Calculated properties

Calculations on Ta<sub>7</sub>Cr (space group R-3m) with r2SCAN yield a magnetic moment of 0.0 μ_B/atom.
Calculations on TiPt<sub>3</sub>Zn<sub>2</sub> (space group P4/mmm) with r2SCAN yield a magnetic moment of 0.0 μ_B/atom.
With r2SCAN, we obtain for La<sub>2</sub>Co<sub>3</sub>Ru (space group Cm) a magnetic moment of 0.0 μ_B/atom.
Calculations on CaBi<sub>2</sub>RhO<sub>6</sub> (space group P2<sub>1</sub>/c) with r2SCAN yield a magnetic moment of 0.1 μ_B/atom.
Calculations on Sc<sub>3</sub>Co<sub>8</sub>Al (space group R3m) with r2SCAN yield a magnetic moment of 0.9 μ_B/atom.
Calculations on AgCuPtO<sub>4</sub> (space group Imma) with r²SCAN+U yield a magnetic moment of 0.0 μ_B/atom.
Calculations on CeZr2F11 (space group Ibam) with r²SCAN+U yield a magnetic moment of 0.1 μ_B/atom.
With r²SCAN+rVV10, we obtain for MnSbTe<sub>2</sub>I (space group C2/m) a magnetic moment of 0.0 μ_B/atom.
With r2SCAN, we obtain for TiNi<sub>8</sub> (space group I4/mmm) a magnetic moment of 0.4 μ_B/atom.
Calculations on BaSrAuAl (space group R3m) with r²SCAN+rVV10 yield a magnetic moment of 0.1 μ_B/atom.
With r2SCAN, we obtain for V<sub>3</sub>Rh<sub>3</sub>Pd<sub>2</sub> (space group Pmmm) a magnetic moment of 0.0 μ_B/atom.
With r2SCAN, we obtain for Li2Rh2US6 (space group C2/m) a magnetic moment of 0.0 μ_B/atom.